| crystal | space group | system | functional | remark | result |
|---|---|---|---|---|---|
| additional ruthenium atom in an amorphous SiBCN matrix containing 8% hydrogen | - | net charge +1, Fermi energy at midgap, cell average over ground-state sites | PBEsol on r2SCAN geometries | not checked against measurements; the glass is a bond-switching model; the guest binds to a flaw of the glass in some cells; the glass settled further in some cells; charge or spin leaves the guest in some cells | solution energy referenced to bulk Ru 2.02 eV |
| GaAs | - | As_Ga–B_Ga complex, q = 0, point group Cs | PBEsol at r2SCAN's lattice | - | B–As separation averaged over 4 neighbours of the defect's boron atom (64-site supercell, single-k-point sampling) 2.138 Å |
| Rh at the Σ9 (114)[1-10] symmetric tilt grain boundary in bcc Mo | - | substituting for Mo 1.9 Å from the boundary plane, one solute atom per 0.84 nm² | r²SCAN | this method missed its lab check | dopant or impurity segregation energy, bulk Mo substitutional site as zero (negative if trapped) -0.78 eV |
| monoclinic Ga₂O₃ | - | Sn_Ga–V_O complex, Ga site: 4-fold O coordination, mean distance 1.84 Å, O site: 3-fold Ga coordination, mean distance 1.91 Å, net moment 1 μB (q = +2) and 0 μB (q = +1), metastable geometry for q = +2 | HSE06 | one charge is never the lowest (negative U); the pair isn't bound at some charges | transition level ε(2+/1+) measured from the VBM 1.13 eV; transition level ε(2+/1+) measured down from the CBM 3.08 eV |
| metathesis reaction NiCl₂ + SiH(CH₃)₃ → NiHCl + SiCl(CH₃)₃ in the gas phase | - | - | r2SCAN-D4//ωB97X-D3(BJ) | not checked against measurements; the saddle lies below the separated products | ΔH‡ (298 K, triplet path, vs. separated reactants) 22.3 kJ/mol |
| an O vacancy near the interface of amorphous La2O3 on amorphous HfO2 | - | 5.4 Å into the amorphous HfO2 from interface 1, at a site bonded to 3 Hf | r²SCAN | one site in one model; the carrier is trapped on other atoms nearby; the same calculation in HSE06 missed its lab check | effective correlation energy U_eff at charge state -1 -0.57 eV |
| α-cristobalite SiO2(101) with 4.9 single silanols per nm² | - | band of the O-H stretch of hydrogen-bonded OH bonded to Si (the lower in wavenumber of 2 such; one mode per cell) at the reacting site before the step Ta-O-H* + HfCl4 → Ta-O-HfCl3* + HCl (earlier: TaCl5 binds at O-H and loses Cl as HCl, then H2O replaces the grafted group's Cl with OH, releasing HCl (four times)), 1.6 nm² cell | rev-vdW-DF2 | not checked against measurements | IR band intensity per simulation cell (electric field along the surface normal) 280 km/mol |
| an extra C atom in amorphous Al60Ti40 | - | mean over cells, without zero-point energy | r²SCAN | not checked against measurements; for H in metallic glasses such barriers are mostly above the measured ones; a learned potential made the glass | activation energy of permeability per atom relative to diamond 0.84 eV; diffusivity activation energy (E_a) 2.02 eV |
| Te-doped 2H-MoSe₂ (P63/mmc, 6.25% of Se sites substituted, 2.0×10²¹ cm⁻³) | - | layered crystal in bulk form, neutral dopant superlattice, r2SCAN+rVV10 cell parameters of the undoped host, SOC excluded | HSE06 on r2SCAN+rVV10 geometries | not checked against measurements | valence-band shift ΔE_v relative to the undoped crystal, aligned at the host cores 0.028 eV; spectral weight retained by the valence band edge 98 %; tellurium character of the valence band edge 1.3 %; change in CBM energy due to doping, with the host atom cores as reference -0.037 eV; CBM spectral weight 98 %; Te-projected weight of the conduction-band edge 4.3 % |
| La₂Si₂O₇ in non-crystalline form | - | reaction La-O + CH3OH → La-OCH3 + H-O of one molecule with one La-O bond, at one 2.36 Å bond picked for a low transition state, with the attacked La bonded to 6 O, and the leaving O to 1 Si and 2 La at angles of 101° and 165° to the bond, with the molecule beside it, before it reacts | r2SCAN+rVV10 | a learned potential made the glass; other bonds change too | Bader charge on La at the site of attack 2.18 e; atoms-in-molecules (AIM) net charge of the leaving oxygen -1.55 e; QTAIM charge of the molecule's O atom -1.25 e; QTAIM charge of the transferred H atom 0.66 e |
| amorphous In-Ga-Zn oxide (In:Ga:Zn = 2:1:2) | - | Ga atom (bonded to 4 O; 2.76 Å from the defect) at interstitial H (charge +1; as a hydroxyl; nearest metals Zn at 2.4 Å, Zn at 2.4 Å, In at 2.5 Å, In at 2.6 Å and Ga at 2.7 Å) | r²SCAN | such values missed their lab check; a learned potential made the glass; the sign means little, as η is near 1 | nuclear quadrupole coupling constant C_Q of ⁷¹Ga -14.8 MHz; asymmetry η_Q of the quadrupole coupling tensor 0.94 |
| Ge4Se3S | P-1 | Re on Ge's site, an ordered alloy, on the 2i site with 1 S + 2 Se neighbours at a mean 2.53 Å | DD-RSH-CAM | - | 0–0 transition energy for electron capture starting from charge state 0 0.77 eV; Franck-Condon shift d_FC for capture of an electron by a center of charge 0 0.21 eV; mean energy of the phonons coupled to electron capture by a center of charge 0 22 meV; lower-bound Huang-Rhys factor for capture of an electron by the defect with charge 0 9.3; classical activation energy for non-radiative electron capture by a centre of charge 0 0.38 eV; luminescence band maximum for radiative capture of an electron by the defect with charge 0 0.56 eV |
| uncovered Ag(111) surface | - | reaction N2H4 → NHNH2* + H* (dissociative adsorption), 1.15 nm² surface cell | r2SCAN+rVV10 | - | d(H–N) at the TS (bond cleaved) 1.80 Å; lower bound on ν_imag at the transition state 1073 cm⁻¹ |
| TiN(111), with a full layer of O in the places of the next N, and H on one O in three | - | C atom (in C12H35HfN4; bonded to 2 H, N and C; one of 4 alike) of reacted Hf(NEtMe)4 (turned into C12H35HfN4 (with H3 from the slab, on O)), coverage 0.62 per nm² | RPBE ΔSCF on r2SCAN+rVV10 geometries | not checked against measurements; an idealized termination; other products may be lower; the hole is probably overscreened in this small cell | core-level C 1s binding-energy shift (relative to C bonded to 2 H, N and C in gaseous Hf(NEtMe)4, after adding the adsorbate-free surface's work function) -0.10 eV |
| single Zn adatom on Si(100)-(2×1), with one OH and one H on each dimer, and every OH on the same side of the row | - | - | transition-state theory on rev-vdW-DF2 with r2SCAN+rVV10's prefactor | the same calculation in r2SCAN+rVV10 missed its lab check on barriers; the adatom is only metastable, as it can react with the surface; the search for paths was incomplete; a lower route may have been missed; the saddle is unconfirmed | rate constant k_hop(25 °C) per path, easiest direction 4.4e+10 s⁻¹; rate constant k_hop(100 °C) per path, easiest direction 1.3e+11 s⁻¹; rate constant k_hop(250 °C) per path, easiest direction 4.3e+11 s⁻¹ |
| IrO₂/AlN/IrO₂ stack in short circuit ((0001)-oriented wurtzite film, O-terminated (101) electrodes) | - | 8 cation planes thick, rutile IrO2 strained to fit the film, single domain, polarized from bottom to top, with one N vacancy in the outermost layer at the bottom interface, one per 50 Å², neutral cell, planes counted from the interface that the polarization points away from | r2SCAN+rVV10 | not checked against measurements; an electrode reconstructed | polar cation–anion off-centring along the film normal in cation layer 1 0.76 Å; polar cation–anion off-centring along the film normal in cation layer 2 0.59 Å; polar cation–anion off-centring along the film normal in cation layer 3 0.59 Å; polar cation–anion off-centring along the film normal in cation layer 4 0.59 Å; polar cation–anion off-centring along the film normal in cation layer 5 0.59 Å; polar cation–anion off-centring along the film normal in cation layer 6 0.59 Å |
| W(110) (clean) | - | band of the W-O stretch of O bonded to Mo and three W (mixed with the Mo-O stretch of O bonded to Mo and three W; the highest in wavenumber of 3 such; one mode per cell) at the reacting site after the step MoO2Cl* → MoO2* + Cl* (earlier: MoO2Cl2 dissociates at its bond to Cl), cell area 1.1 nm² | rev-vdW-DF2 | other bonds also changed, which the equation doesn't show; the product may have lower forms | mean length of the bonds involved in the stretch 2.127 Å |
| SiH₃N(CH₃)₂* on Si-terminated CoSi₂(111) at a preadsorbed Cp coverage of 4.0 nm⁻² | - | surface cell area 1.49 nm² | r2SCAN+rVV10//rev-vdW-DF2 | the layer has a lower arrangement that the search missed; a rough estimate, and no saddle | molecular penetration barrier of the covering layer, gas-phase reference 0.28 eV |
| gaseous SbH(NEtMe)2 | - | name: bis(ethylmethylamido)hydridoantimony | CCSD(T)//ωB97X-D3(BJ) | not checked against measurements | vertical ionisation energy (VIE) 7.58 eV; adiabatic IP 7.21 eV |
| rhombohedral LaAlO₃ | - | Hf_Al–V_Al complex, charge -2, atom: O with 1 Hf at 1.96 Å and 4 La at 2.36 to 2.96 Å, 1.9 Å from the defect | r2SCAN ΔSCF | such values missed their lab check | O 1s BE shift vs. pristine crystal -0.81 eV; initial-state component of the oxygen 1s XPS chemical shift, referenced to the defect-free host -0.43 eV; final-state contribution to the O 1s core-level shift relative to the perfect crystal -0.38 eV |
| two-step iridium thermal ALD on an Ir(111) substrate with an Ir(hfacac)(CO)₂–H₂O₂ pulse sequence | - | doses: 10 Pa for 2 s then 100 Pa for 10 s, with 5 s purges, hfac: hexafluoroacetylacetonate | a mean-field microkinetic model on r2SCAN+rVV10//rev-vdW-DF2 (worse than guessing on published processes) | this model missed its lab check; the model has no sink for the precursor's carbon, so any that stays limits growth | T_min of the ALD window (scan range 50–400 °C) 250 °C |
| Ga-Zn-O in the amorphous phase (Ga:Zn at. ratio 1:1) | - | O atom (bonded to 2 Ga and 1 Zn; 3.73 Å from the defect) at an O vacancy (charge 0; the missing O was bonded to 2 Ga and 1 Zn; nearest metals Ga at 1.5 Å, Ga at 1.7 Å, Zn at 2.5 Å, Ga at 3.5 Å and Ga at 3.8 Å) | LAK on r2SCAN geometries | such values missed their lab check; a learned potential made the glass | C_Q(¹⁷O) 6.13 MHz |
| C | Fd3̄m | interstitial carbon atom at a 90° Shockley partial dislocation, Burgers vector 1/6⟨112⟩, line along ⟨110⟩, glide plane (111), core structure: glide set, with the double-period reconstruction, one defect per 10.1 Å of line | HSE06 on r2SCAN geometries | the same calculation in r2SCAN missed its lab check in Si | dislocation binding energy of the defect with charge 0, positive if attractive 7.30 eV; dislocation binding energy of the defect with charge +1, positive if attractive 7.54 eV; dislocation binding energy of the defect with charge -1, positive if attractive 8.21 eV |
| In-Ga-Zn oxide (amorphous, 2:3:1 metal atomic ratio) | - | O atom (bonded to 1 In and 2 Ga; 3.72 Å from the defect) at interstitial H (charge -1; as a hydroxyl; nearest metals Ga at 2.3 Å, In at 2.7 Å, In at 2.8 Å, In at 3.1 Å and Ga at 3.2 Å) | r²SCAN | not checked against measurements; a learned potential made the glass; it may ionize in a larger cell; metals trap two of the electrons, and in HSE06 such forms are almost never as stable as charge +1; without the cell's charged background, about 0.2 eV higher per unit of positive charge; with the core hole its sign may differ | O 1s BE shift (initial state only) vs. mean O BE of the defect-free film 0.30 eV; O 1s BE shift (initial state only, same atom, defective minus pristine) 0.36 eV |
| 4H-SiC | P6₃mc | Mn_Si, 1×10²⁰ defects per cm³ on Si k sites of the 4H polytype, -1 charge state, 4 unpaired electrons each, excluding scattering by free carriers, orientationally averaged | r2SCAN + T-matrix and Boltzmann transport | this method missed its lab check on dopants that give free carriers; the defect's scattering is probably a little low; leaves out scattering by the defect's spin or reorientation; rough, as its electronic state depends on the k-points; sensitive to a small gap between the defect's levels | κ_L (300 K, boundary MFP 20 nm) 23.4 W m-1 K-1; κ_L (300 K, boundary MFP 100 nm) 45.9 W m-1 K-1; κ_L (300 K, boundary MFP 1000 nm) 77.7 W m-1 K-1 |
| TiO₂:Lu,H (rutile, 1 Lu_Ti + 1 H_i in 16 f.u.) | - | stress-free P1 cell, most stable atomic arrangement found, axes from the ideal rutile unit cell (a ≤ b) | r2SCAN+rVV10 | this method missed its lab check; the rutile cell can't hold a distortion that may lower it; the cell is polar, so this may be a frozen ferroelectric's response; undoped rutile TiO2 comes out much too soft | ω_soft (E ∥ a) 51 cm⁻¹; soft-mode wavenumber along b 59 cm⁻¹; soft-mode wavenumber along c 51 cm⁻¹; proportion of the ionic dielectric response along a arising from the soft phonon 0.13; soft-mode share of the b-axis lattice permittivity 0.25; fractional soft-mode contribution to ε_ion along c 0.15 |
| GaN | - | Taᵢ, net magnetization 0 μB (q = +3), 1 μB (q = +2) | DD-r2SCAN | the same atoms are lower as another defect | transition level ε(3+/2+) measured from the VBM 2.40 eV; transition level ε(3+/2+) measured down from the CBM 1.29 eV |
| rutile SnO2 | P42/mnm | Hg on Sn's site, charge -1, spin 1/2, about C2h symmetry, nucleus: O with 3 Sn at 2.05 to 2.08 Å, 4.69 Å from the atom with the most spin, mean of 2 alike | r2SCAN on HSE06 geometries | in a test radical the isotropic part was over 25% off the all-electron value | isotropic ¹⁷O hyperfine constant A_iso -11.0 MHz; anisotropic part b of the ¹⁷O hyperfine interaction (A∥ = a_iso + 2b) -3.51 MHz |
| the reaction Rh(hfac)(CO)2* → Rh(CF3C(O)CC(CF3)O)(CO)2* + H* on Rh(111) precovered with 23.5 B per nm² | - | 1.57 nm² cell, hfac: hexafluoroacetylacetonate | r2SCAN+rVV10//rev-vdW-DF2 | the same calculation in rev-vdW-DF2 missed its lab check on clean surfaces' barriers; the surface itself rearranges; the layer has a lower arrangement that the search missed; the barrier may be too high, as the path starts above the reactants' lowest state; the layer rearranges into a higher form than its reference, and a lower one may exist; the search may have missed a lower arrangement of the layer; only an estimate, as no saddle converged; the slab's lower magnetic state isn't used | forward activation barrier from the adsorbed reactant 2.02 eV |
| In-Ga-Zn oxide (amorphous, 1:3:6 metal atomic ratio) | - | Ga atom (with a share of the trapped electrons; neighbours O at 1.90, 1.92 and 1.96 Å; nearest metal Zn at 2.43 Å; 3.41 Å from the defect) at interstitial H (charge -1; as a hydroxyl; nearest metals Ga at 2.5 Å, Zn at 2.5 Å, In at 3.0 Å, In at 3.0 Å and Ga at 3.0 Å) | r²SCAN | not checked against measurements; a learned potential made the glass; it may ionize in a larger cell; metals trap two of the electrons, and in HSE06 such forms are almost never as stable as charge +1; without the cell's charged background, about 0.2 eV higher per unit of positive charge; with the core hole its sign may differ | Ga 1s BE shift (initial state only) vs. mean Ga BE of the defect-free film -0.13 eV; Ga 1s BE shift (initial state only, same atom, defective minus pristine) -0.68 eV |
| reactant complex of the gas-phase ligand exchange TiCpCl3 + AlCl3 → TiCl4 + AlCpCl2 | - | in the singlet electronic state | ωB97X-D3(BJ) | - | d(Ti–C) for the bond broken by the reaction 2.30 Å; Mayer bond order (MBO) of the Ti–C bond cleaved during the reaction 2.31; d(Al–Cl) for the bond broken by the reaction 2.11 Å; Mayer bond order (MBO) of the Al–Cl bond cleaved during the reaction 1.11; r_Ti–Cl (bond formed during the reaction) 3.85 Å; Mayer bond order of the Ti–Cl bond formed in the reaction 0.04 |
| antiparallel bilayer of MgBr₂ on ZrSe₂ halfway between AbC AcB and AbC BaC stacking | - | sites labeled bottom to top, uppercase for anions and lowercase for cations, strained to the same lattice parameter | optB86b-vdW | not checked against measurements | ΔV (top vacuum − bottom vacuum) 122.3 mV |